DFT results

Q: What does r2SCAN meta-GGA give for Hf4MoAu3 (P4/mmm, #123)?
A: The Drude plasma frequency is 4.12 eV, the root-mean-square Fermi velocity is 3.99 ×10⁵ m/s, the figure of merit ρ0λ is 12.2 ×10⁻¹⁶ Ω m², the minimum plasma frequency is 3.67 eV, the largest principal value of ωp is 4.33 eV and the resistivity × MFP along the best axis is 11.2 ×10⁻¹⁶ Ω m².

Q: What does r2SCAN meta-GGA give for LaFeIn (C2/m)?
A: The enthalpy of formation is -0.21 eV/atom.